Calculated properties

Within r2SCAN meta-GGA, the orthorhombic NdCoAl₄(0 0 1) surface (space group Pmma) (NSP calculation) is found to have a work function of 3.42 eV.

the orthorhombic YZrGa₃(1 0 1) surface (space group Cmcm) was studied in r2SCAN meta-GGA, where its work function equals 4.16 eV.

the gamma-pentaniobium trisilicide(0001) surface was studied in r2SCAN meta-GGA, where its work function equals 3.61 eV.

Within DFT (PBEsol), the (112) surface of LaIrIn2 (space group Cmcm) is found to have a work function of 3.82 eV.

the tetragonal Rh₂TaGa(1 0 1) surface (space group I4/mmm) was studied in r2SCAN meta-GGA, where its work function equals 4.71 eV.

the rhombohedral Y₃Te₂(011̄5) surface (space group R3̄m) was studied in r2SCAN meta-GGA, where its work function equals 3.22 eV.

Within r2SCAN+rVV10, the (0001) surface of As3Se2 (space group R-3m) is found to have a work function of 5.39 eV.

The (100) surface of Sc2Ni (space group Fd-3m) (no spin) was studied in r2SCAN+rVV10, where its work function equals 3.41 eV.